formula	symmetry	theory	ΔEf [eV per atom]
Pd5TlTe	#123	r2SCAN meta-GGA	-0.29